{"formula": "Si substituting for Ni at the coincidence interface of Si-terminated NiSi2(111) with O-terminated α-quartz SiO2(0001)", "case": "one antisite atom per 0.88 nm², matched at 7:4 surface cells, rotated by 19.1°, SiO2 strained by 2.4% and 2.4%", "xc": "RPBE", "remark": "the same calculation in r2SCAN missed its lab check; an idealized interface, with no sites tried inside the SiO2; the partner has distorted; the conductor would break within itself first; the bare oxygen-rich face may have a lower form", "Rice-Wang change in the work of separation per antisite atom (negative if embrittling) (antisite atom on the NiSi2 fracture surface) [eV]": -1.30}
{"formula": "Si_Ni at the coincidence interface of Pnma NiSi(010) and WC-type TaN(0001) terminated by Ta", "case": "one antisite atom per 1.42 nm², matched at 5:19 surface cells, rotated by 7.4°, TaN strained by 3.5% and -3%", "xc": "r2SCAN", "remark": "this method missed its lab check; an idealized interface, with no sites tried inside the TaN; the host has moments that may be an artifact; the conductor would break within itself first", "Rice-Wang change in the work of separation per antisite atom (negative if embrittling) (antisite atom on the TaN fracture surface) [eV]": -0.22, "change in the work of separation per area (antisite atom on the TaN fracture surface) [J/m²]": -0.02}
{"formula": "Si-for-Ti substitutional defect at the coincidence heterointerface between C54 TiSi2(001) and N-terminated wurtzite AlN(000-1)", "case": "one antisite atom per 0.79 nm², matched at 4:9 surface cells, rotated by 0.1°, AlN strained by 2.5% and 1.9%, with a the shortest axis and c the longest", "xc": "PBEsol", "remark": "the same calculation in r2SCAN missed its lab check; an idealized interface, with no sites tried inside the AlN; the fracture surfaces are metastable; may depend strongly on the coverage; the conductor would break within itself first; includes a transfer of charge that parted faces wouldn't have", "Rice-Wang change in the work of separation per antisite atom (negative if embrittling) (antisite atom on the AlN fracture surface) [eV]": -4.49}